{"formula": "HfTaNb2C4 (hafnium tantalum niobium carbide)", "sg": "Cmmm, No. 65", "case": "4.5 GPa", "xc": "r2SCAN meta-GGA", "electronic DOS in a window of about ±0.2 eV centered on the Fermi energy [states/eV per atom]": 0.307}
{"formula": "Sn2CGe", "sg": "P6_3mc, No. 186", "case": "-1% (0001) biaxial strain", "xc": "DFT (PBEsol)", "electronic DOS in a window of about ±0.2 eV centered on the Fermi energy [states/eV per atom]": 0.248, "E_strain [meV atom⁻¹]": 2.064, "average of the two in-plane principal stresses (tension taken as positive) [GPa]": -1.369}
{"formula": "HfNbGa4", "sg": "Pmmm", "xc": "DFT (PBE)", "electronic DOS in a window of about ±0.2 eV centered on the Fermi energy [states/eV per atom]": 0.444}
{"formula": "titanium", "sg": "P6/mmm, No. 191", "xc": "DFT (PBEsol)", "electronic DOS in a window of about ±0.2 eV centered on the Fermi energy [states/eV per atom]": 0.967, "average Fermi velocity [10⁵ m/s]": 2.310, "energy with respect to the hexagonal close-packed structure [meV atom⁻¹]": -13.53}
{"formula": "Fe6PtGe", "sg": "P4/mmm", "case": "-1.6% uniaxial strain along [001]", "xc": "DFT (PBE)", "electronic DOS in a window of about ±0.2 eV centered on the Fermi energy [states/eV per atom]": 0.757, "spin polarization ratio near the Fermi energy [%]": -31.23, "maximum atom-resolved spin moment [μB]": 2.612, "E_strain [meV atom⁻¹]": 0.438, "uniaxial stress (tension positive) [GPa]": -0.758}
{"formula": "Bi2RuAlO6 (bismuth ruthenium aluminum oxide)", "sg": "Fm-3m, No. 225", "case": "2 GPa", "xc": "DFT (PBEsol)", "electronic DOS in a window of about ±0.2 eV centered on the Fermi energy [states/eV per atom]": 0.435, "spin polarization ratio near the Fermi energy [%]": -16.50}
{"formula": "CaNi5", "sg": "P6/mmm", "case": "on the lattice of CaZn5", "xc": "DFT (PBEsol)", "electronic DOS in a window of about ±0.2 eV centered on the Fermi energy [states/eV per atom]": 1.582, "spin polarization ratio near the Fermi energy [%]": -76.32, "maximum atom-resolved spin moment [μB]": 0.553}
{"formula": "FeTaS4 (iron tantalum sulfide)", "sg": "P-6m2, No. 187", "xc": "DFT-LDA", "electronic DOS in a window of about ±0.2 eV centered on the Fermi energy [states/eV per atom]": 0.672, "spin polarization ratio near the Fermi energy [%]": -14.44, "maximum atom-resolved spin moment [μB]": 1.350}
{"formula": "palladium monohydride", "sg": "Fm-3m, No. 225", "case": "+0.8% (001) biaxial strain", "xc": "DFT (PBEsol)", "electronic DOS in a window of about ±0.2 eV centered on the Fermi energy [states/eV per atom]": 0.235, "average Fermi velocity [10⁵ m/s]": 7.709, "E_strain [meV atom⁻¹]": 0.415, "average of the two in-plane principal stresses (tension taken as positive) [GPa]": 1.065}
{"formula": "rhombohedral lanthanum iron oxide", "case": "ISPIN = 1", "xc": "DFT (PBE)", "electronic DOS in a window of about ±0.2 eV centered on the Fermi energy [states/eV per atom]": 1.237, "energy relative to the ferromagnetically initialized state [meV per Fe atom]": 514.3}
{"formula": "lanthanum monoantimonide", "sg": "Fm-3m, No. 225", "case": "constrained to the YSb lattice", "xc": "DFT-LDA", "electronic DOS in a window of about ±0.2 eV centered on the Fermi energy [states/eV per atom]": 0.190, "average Fermi velocity [10⁵ m/s]": 4.753}
{"formula": "intermetallic CoPt2NiV4", "sg": "Pm, No. 6", "xc": "revPBE", "electronic DOS in a window of about ±0.2 eV centered on the Fermi energy [states/eV per atom]": 0.910, "spin polarization ratio near the Fermi energy [%]": 15.92, "maximum atom-resolved spin moment [μB]": 0.906}
{"formula": "GeSb2SeTe3", "sg": "R3m, No. 160", "case": "+1.6% (0001) biaxial strain, out-of-plane dimension fixed", "xc": "DFT (PBE)", "remark": "doubtful", "electronic DOS in a window of about ±0.2 eV centered on the Fermi energy [states/eV per atom]": 0.251}
{"formula": "lead palladium oxide", "sg": "Imma, No. 74", "case": "ε_[001] = +1.5%, uniaxial", "xc": "DFT (PBEsol)", "remark": "doubtful", "electronic DOS in a window of about ±0.2 eV centered on the Fermi energy [states/eV per atom]": 0.070}
{"formula": "CoFe", "sg": "Amm2", "xc": "DFT (PBEsol)", "electronic DOS in a window of about ±0.2 eV centered on the Fermi energy [states/eV per atom]": 0.887, "spin polarization ratio near the Fermi energy [%]": -60.75, "maximum atom-resolved spin moment [μB]": 2.722, "measured": "CoFe (CuZn type, Pm-3m): ordered moment = 3 μB (for Fe, ordered state)"}
{"formula": "BaCuRuAs2", "sg": "I-4m2", "xc": "DFT (PBE)", "electronic DOS in a window of about ±0.2 eV centered on the Fermi energy [states/eV per atom]": 0.739}
{"formula": "In2PSb", "sg": "P3m1, No. 156", "case": "+1% (0001) biaxial strain, out-of-plane dimension fixed", "xc": "PBE+D3", "electronic DOS in a window of about ±0.2 eV centered on the Fermi energy [states/eV per atom]": 0.052}
{"formula": "VHf3N4", "sg": "R-3m", "case": "at 1.5 GPa", "xc": "r²SCAN+D3(BJ)", "electronic DOS in a window of about ±0.2 eV centered on the Fermi energy [states/eV per atom]": 0.432}
{"formula": "Sn2Pb3Si3 (tin lead silicide)", "sg": "R3m, No. 160", "case": "-2% (0001) biaxial strain", "xc": "DFT (PBE)", "remark": "doubtful: the k-mesh, or the interpolation on it, may be too coarse", "electronic DOS in a window of about ±0.2 eV centered on the Fermi energy [states/eV per atom]": 0.141}
{"formula": "TiWO5 (titanium tungsten oxide)", "sg": "Amm2, No. 38", "case": "+2.4% (010) biaxial strain", "xc": "vdW-DF", "remark": "doubtful", "electronic DOS in a window of about ±0.2 eV centered on the Fermi energy [states/eV per atom]": 0.091}
{"formula": "VNiP (vanadium nickel phosphide)", "sg": "F-43m, No. 216", "case": "shear strain of +2.4% between the [001] and [110] directions", "xc": "DFT (PBE)", "electronic DOS in a window of about ±0.2 eV centered on the Fermi energy [states/eV per atom]": 0.852, "average Fermi velocity [10⁵ m/s]": 1.799, "spin polarization ratio near the Fermi energy [%]": 57.76, "maximum atom-resolved spin moment [μB]": 1.503}
{"formula": "intermetallic RhAgCu4", "sg": "R-3m, No. 166", "xc": "WC", "remark": "doubtful", "electronic DOS in a window of about ±0.2 eV centered on the Fermi energy [states/eV per atom]": 0.701}
{"formula": "B2 cobalt monoaluminide", "sg": "Pm-3m, No. 221", "case": "constrained to the CoFe lattice", "xc": "DFT (PBEsol)", "electronic DOS in a window of about ±0.2 eV centered on the Fermi energy [states/eV per atom]": 0.382, "maximum atom-resolved spin moment [μB]": 0.000}
{"formula": "CrRuAs2 (chromium ruthenium arsenide)", "sg": "Pmc2_1, No. 26", "case": "constrained to the CrFeAs2 lattice", "xc": "DFT (PBE)", "electronic DOS in a window of about ±0.2 eV centered on the Fermi energy [states/eV per atom]": 0.593, "spin polarization ratio near the Fermi energy [%]": 2.04, "maximum atom-resolved spin moment [μB]": 1.414}